DFT results

According to r²SCAN+U, Ca16GeV15O48 (space group P-1) has a bulk elastic modulus of 191 GPa.
At the DFT (PBEsol) level, Ge3TeSe2 (space group P-3m1) shows a bulk elastic modulus of 27 GPa.